Computed values

| formula | space group | functional | result |
|---|---|---|---|
| Nb$_2$FeGe$_2$ | C2/m | r2SCAN meta-GGA | Nb 4d electron count per atom (filled states) 4.3; Nb 4d-band center vs. E$_F$ (occupied states) -2.58 eV; Fe 3d electron count per atom (filled states) 6.9; Fe 3d-band center vs. E$_F$ (occupied states) -2.36 eV; Ge 4s electron count per atom (filled states) 1.3; Ge 4s-band center vs. E$_F$ (occupied states) -9.95 eV |
| C18H12F4 | P-1 | r2SCAN+rVV10 | C 2p electron count per atom (filled states) 2.7; normalized first moment of the occupied C 2p projected density of states about the VBM -5.74 eV; H 1s electron count per atom (filled states) 0.7; normalized first moment of the occupied H 1s projected density of states about the VBM -6.66 eV; F 2p electron count per atom (filled states) 5.1; normalized first moment of the occupied F 2p projected density of states about the VBM -7.02 eV |
| Sr$_3$Cu$_2$Si$_2$ | C2/m | r2SCAN meta-GGA | Cu 3d electron count per atom (filled states) 9.8; Cu 3d-band center vs. E$_F$ (occupied states) -2.90 eV; Si 3p electron count per atom (filled states) 3.7; Si 3p-band center vs. E$_F$ (occupied states) -1.96 eV |
| Sc$_4$Ti$_2$In$_3$N$_3$ | C2/c | r2SCAN meta-GGA | In 5p electron count per atom (filled states) 2.3; In 5p-band center vs. E$_F$ (occupied states) -2.50 eV; N 2p electron count per atom (filled states) 4.2; N 2p-band center vs. E$_F$ (occupied states) -4.54 eV |
| BaPt$_6$Ga$_4$ | P$\bar{6}$m2 | r2SCAN meta-GGA | Ba 5p electron count per atom (filled states) 5.9; Ba 5p-band center vs. E$_F$ (occupied states) -13.08 eV; Pt 5d electron count per atom (filled states) 9.0; Pt 5d-band center vs. E$_F$ (occupied states) -3.53 eV; Ga 4s electron count per atom (filled states) 1.2; Ga 4s-band center vs. E$_F$ (occupied states) -7.18 eV |
| Y$_3$BiS$_6$ | R$\bar{3}$ | r2SCAN+rVV10 | Y 4d electron count per atom (filled states) 1.7; Bi 6s electron count per atom (filled states) 2.0; normalized first moment of the occupied Bi 6s projected density of states about the VBM -9.73 eV; Bi 6p electron count per atom (filled states) 2.1; S 3p electron count per atom (filled states) 4.8; normalized first moment of the occupied S 3p projected density of states about the VBM -2.32 eV |
| Ba$_2$CoIr$_3$O$_{12}$ | C2/m | r2SCAN+U | O 2p electron count per atom (filled states) 4.9; O 2p-band center vs. E$_F$ (occupied states) -3.64 eV |
| Sc$_3$Hf$_2$TaN$_6$ | C2/m | r2SCAN meta-GGA | N 2p electron count per atom (filled states) 4.2; N 2p-band center vs. E$_F$ (occupied states) -5.24 eV |
| MgGa12Al6 | R-3 | r2SCAN meta-GGA | Ga 4s electron count per atom (filled states) 1.2; Ga 4s-band center vs. E$_F$ (occupied states) -5.49 eV; Ga 4p electron count per atom (filled states) 2.0; Ga 4p-band center vs. E$_F$ (occupied states) -4.39 eV; Al 3p electron count per atom (filled states) 1.8; Al 3p-band center vs. E$_F$ (occupied states) -4.91 eV |
| SrPtAl2 | Cmcm | r2SCAN meta-GGA | Pt 5d electron count per atom (filled states) 9.1; Pt 5d-band center vs. E$_F$ (occupied states) -4.03 eV; Al 3p electron count per atom (filled states) 2.4; Al 3p-band center vs. E$_F$ (occupied states) -2.90 eV |
| Lu2O2(SO4) | C2/c | r2SCAN meta-GGA | Lu 5d electron count per atom (filled states) 1.2; normalized first moment of the occupied Lu 5d projected density of states about the VBM -2.77 eV; Lu 4f electron count per atom (filled states) 14; normalized first moment of the occupied Lu 4f projected density of states about the VBM -1.94 eV; S 3p electron count per atom (filled states) 1.2; normalized first moment of the occupied S 3p projected density of states about the VBM -7.26 eV |
| LaScPd$_2$Ge$_2$ | P$\bar{3}$m1 | r2SCAN meta-GGA | La 5d electron count per atom (filled states) 2.0; La 5d-band center vs. E$_F$ (occupied states) -2.19 eV; La 4f electron count per atom (filled states) 0.2; La 4f-band center vs. E$_F$ (occupied states) -1.52 eV; Sc 3d electron count per atom (filled states) 1.8; Sc 3d-band center vs. E$_F$ (occupied states) -2.30 eV |
| YHfCu$_2$Ga$_2$ | P$\bar{6}$m2 | r2SCAN meta-GGA | Ga 4s electron count per atom (filled states) 1.2; Ga 4s-band center vs. E$_F$ (occupied states) -6.74 eV; Ga 4p electron count per atom (filled states) 2.6; Ga 4p-band center vs. E$_F$ (occupied states) -2.53 eV |
| triplite LiCu(SO$_4$)F | - | r2SCAN+U | Cu 3d electron count per atom (filled states) 9.1; normalized first moment of the occupied Cu 3d projected density of states about the VBM -2.93 eV; S 3p electron count per atom (filled states) 1.2; normalized first moment of the occupied S 3p projected density of states about the VBM -6.27 eV; O 2p electron count per atom (filled states) 4.9; normalized first moment of the occupied O 2p projected density of states about the VBM -3.04 eV |
| Sr$_3$MgRe$_2$N$_6$ | P$\bar{3}$m1 | r2SCAN meta-GGA | Re 5d electron count per atom (filled states) 4.7; normalized first moment of the occupied Re 5d projected density of states about the VBM -3.99 eV; N 2p electron count per atom (filled states) 4.3; normalized first moment of the occupied N 2p projected density of states about the VBM -3.15 eV |
| PbSnVCl6 | P-31c | r2SCAN+U+rVV10 | Pb 6s electron count per atom (filled states) 2.0; normalized first moment of the occupied Pb 6s projected density of states about the VBM -7.37 eV; Pb 6p electron count per atom (filled states) 1.2; Sn 5s electron count per atom (filled states) 2.0; normalized first moment of the occupied Sn 5s projected density of states about the VBM -5.56 eV; Sn 5p electron count per atom (filled states) 1.3 |
| BaRh$_2$GeP | I4mm | r2SCAN meta-GGA | Ge 4p electron count per atom (filled states) 3.1; Ge 4p-band center vs. E$_F$ (occupied states) -3.33 eV; P 3p electron count per atom (filled states) 3.8; P 3p-band center vs. E$_F$ (occupied states) -4.56 eV |
| Mo5As4 | I4/m | r2SCAN meta-GGA | Mo 4d electron count per atom (filled states) 5.4; Mo 4d-band center vs. E$_F$ (occupied states) -3.06 eV; As 4s electron count per atom (filled states) 1.5; As 4s-band center vs. E$_F$ (occupied states) -12.00 eV; As 4p electron count per atom (filled states) 3.3; As 4p-band center vs. E$_F$ (occupied states) -4.34 eV |
| Rb$_2$Cr$_2$NpS$_6$ | C2/m | r2SCAN meta-GGA | Rb 4p electron count per atom (filled states) 6.0; normalized first moment of the occupied Rb 4p projected density of states about the VBM -11.23 eV; Cr 3d electron count per atom (filled states) 4.6; normalized first moment of the occupied Cr 3d projected density of states about the VBM -2.06 eV; Np 6d electron count per atom (filled states) 2.3; Np 5f electron count per atom (filled states) 4.0 |
| Am$_2$O$_2$At | C2/m | r2SCAN meta-GGA | At 6p electron count per atom (filled states) 5.1; At 6p-band center vs. E$_F$ (occupied states) -3.98 eV |
| BaCuF4 | Cmc21 | r2SCAN meta-GGA | Ba 5p electron count per atom (filled states) 6.0; normalized first moment of the occupied Ba 5p projected density of states about the VBM -11.01 eV; Cu 3d electron count per atom (filled states) 9.1; normalized first moment of the occupied Cu 3d projected density of states about the VBM -2.24 eV; F 2p electron count per atom (filled states) 5.8; normalized first moment of the occupied F 2p projected density of states about the VBM -4.04 eV |
| C$_{12}$H$_{40}$As$_2$Mn$_3$N$_8$S$_8$ | P$\bar{1}$ | r2SCAN+rVV10 | C 2p electron count per atom (filled states) 2.9; normalized first moment of the occupied C 2p projected density of states about the VBM -6.46 eV; As 4s electron count per atom (filled states) 1.4; normalized first moment of the occupied As 4s projected density of states about the VBM -13.87 eV; As 4p electron count per atom (filled states) 1.8; normalized first moment of the occupied As 4p projected density of states about the VBM -5.27 eV |
| NaTlOsF$_6$ | P312 | r2SCAN meta-GGA | F 2p electron count per atom (filled states) 5.6; normalized first moment of the occupied F 2p projected density of states about the VBM -5.72 eV |
| Fe$_4$Co$_8$GaSi$_3$ | R$\bar{3}$m | r2SCAN meta-GGA | Ga 4p electron count per atom (filled states) 2.9; Ga 4p-band center vs. E$_F$ (occupied states) -4.35 eV; Si 3p electron count per atom (filled states) 3.3; Si 3p-band center vs. E$_F$ (occupied states) -5.09 eV |
| La$_2$FeGeO$_6$ | P$\bar{1}$ | r2SCAN+U | Ge 4s electron count per atom (filled states) 0.6; normalized first moment of the occupied Ge 4s projected density of states about the VBM -9.09 eV; Ge 4p electron count per atom (filled states) 0.9; normalized first moment of the occupied Ge 4p projected density of states about the VBM -6.21 eV; O 2p electron count per atom (filled states) 4.9; normalized first moment of the occupied O 2p projected density of states about the VBM -3.91 eV |
| Ni$_{14}$CuZn | Amm2 | r2SCAN meta-GGA | Ni 3d electron count per atom (filled states) 8.8; Ni 3d-band center vs. E$_F$ (occupied states) -2.23 eV; Cu 3d electron count per atom (filled states) 9.8; Cu 3d-band center vs. E$_F$ (occupied states) -3.13 eV; Zn 3d electron count per atom (filled states) 10; Zn 3d-band center vs. E$_F$ (occupied states) -7.51 eV |
| MgAuGa$_5$ | P4/mmm | r2SCAN meta-GGA | Au 5d electron count per atom (filled states) 9.5; Au 5d-band center vs. E$_F$ (occupied states) -5.93 eV; Ga 4s electron count per atom (filled states) 1.3; Ga 4s-band center vs. E$_F$ (occupied states) -5.99 eV; Ga 4p electron count per atom (filled states) 2.1; Ga 4p-band center vs. E$_F$ (occupied states) -4.09 eV |
| C$_{12}$H$_{24}$CaCl$_2$N$_6$O$_7$ | C2 | r2SCAN+rVV10 | H 1s electron count per atom (filled states) 0.5; normalized first moment of the occupied H 1s projected density of states about the VBM -6.69 eV; Cl 3p electron count per atom (filled states) 5.7; normalized first moment of the occupied Cl 3p projected density of states about the VBM -1.68 eV |
| SrLaGaO$_4$ | Cmcm | r2SCAN meta-GGA | Ga 4p electron count per atom (filled states) 0.7; normalized first moment of the occupied Ga 4p projected density of states about the VBM -3.30 eV; O 2p electron count per atom (filled states) 5.0; normalized first moment of the occupied O 2p projected density of states about the VBM -1.47 eV |
| C$_8$H$_{11}$Cl$_3$CuN$_4$O$_3$ | P$\bar{1}$ | r2SCAN+rVV10 | N 2p electron count per atom (filled states) 3.3; normalized first moment of the occupied N 2p projected density of states about the VBM -6.00 eV; H 1s electron count per atom (filled states) 0.5; normalized first moment of the occupied H 1s projected density of states about the VBM -6.84 eV; Cl 3p electron count per atom (filled states) 5.6; normalized first moment of the occupied Cl 3p projected density of states about the VBM -1.86 eV |
| Sc$_2$Fe$_9$Ga$_8$ | R$\bar{3}$m | r2SCAN meta-GGA | Sc 3d electron count per atom (filled states) 1.9; Sc 3d-band center vs. E$_F$ (occupied states) -1.90 eV; Fe 3d electron count per atom (filled states) 6.8; Fe 3d-band center vs. E$_F$ (occupied states) -2.43 eV; Ga 4s electron count per atom (filled states) 1.2; Ga 4s-band center vs. E$_F$ (occupied states) -6.71 eV |
| Ru | - | r2SCAN meta-GGA | Ru 4d electron count per atom (filled states) 7.1; Ru 4d-band center vs. E$_F$ (occupied states) -3.28 eV |